Calculations on Bi4Te2S in R-3m with rVV10 yield a C44 of 24.16 GPa and a Voigt-Reuss-Hill Poisson ratio ν_VRH of 0.275.
Calculations on CdHg5S5Se in P3m1 with PBEsol yield a C44 of 13.07 GPa, a Voigt-Reuss-Hill Poisson ratio ν_VRH of 0.378, a vL (polycrystal) of 3.305 km s⁻¹, a S-wave velocity of the polycrystalline material of 1.463 km s⁻¹ and a θD from elastic constants of 165.9 K.